Computed values

At the HSE06 on r2SCAN+rVV10 geometries level, wurtzite AlN co-doped with Zn (16.7% of cation sites) and Si (16.7% of cation sites) ((0001) film, -2% biaxial strain, Al32Zn8Si8N48 SQS cell, homogeneous polarization switching via the h-BN-like structure) (remark: not checked against measurements) shows a switching barrier of 632.7 meV per formula unit.

According to GGA-PBEsol, wurtzite GaN co-doped with Ca (8.33% of cation sites) and Si (8.33% of cation sites) ((0001) film, +2% biaxial strain, Ga40Ca4Si4N48 SQS cell, homogeneous polarization switching via the h-BN-like structure) (remark: not checked against measurements) has a switching barrier of 417.8 meV per formula unit, an energy of the reversed state relative to the start, with the dopants left in place of 1.5 meV per formula unit and a spontaneous polarization (half the charge switched along c) of 124.6 μC/cm².

At the r2SCAN meta-GGA level, wurtzite AlN co-doped with Mg (16.7% of cation sites) and Zr (16.7% of cation sites) ((0001) film, -2% biaxial strain, Al32Mg8Zr8N48 SQS cell, homogeneous polarization switching via the h-BN-like structure) (remark: not checked against measurements) shows a switching barrier of 400.9 meV per formula unit, an energy of the reversed state relative to the start, with the dopants left in place of -5.3 meV per formula unit and a spontaneous polarization (half the charge switched along c) of 126.8 μC/cm².

At the DFT-LDA level, polar orthorhombic (Pca21) Hf0.5Zr0.5O2 with Sc on 3.12% of the cation sites and P on 3.12% of the cation sites (no applied stress, one quasirandom Hf15Zr15ScPO64 supercell, single-domain homogeneous reversal by way of the T phase (P4_2/nmc)) (remark: not checked against measurements; the tetragonal structure is distorted) shows a switching barrier of 47.9 meV per formula unit, an energy of the reversed state relative to the start, with the dopants left in place of 0.4 meV per formula unit and a spontaneous polarization (half the charge switched along c) of 51.0 μC/cm².

At the GGA-PBEsol level, polar o-Hf0.75Zr0.25O2 with 3.12% of the cations replaced by Ba and 1.56% of the O sites left vacant as compensation (stress-free, single Hf23Zr8BaO63 special quasirandom structure, collective polarization reversal through the Pbcm intermediate with oxygen crossing the cation planes) (remark: not checked against measurements) shows a switching barrier of 150.4 meV per formula unit, an energy of the reversed state relative to the start, with the dopants left in place of -0.8 meV per formula unit and a spontaneous polarization (half the charge switched along c) of 64.4 μC/cm².